We ran PBEsol+D3(BJ) on Ga3Al5Ge4O20 [P1, triclinic] (remark: doubtful: it includes the strain energy of another functional's geometry) and found that its energy of mixing from Ga2GeO5 and Al2GeO5 in the Pnnm structure is 0.569 meV/atom.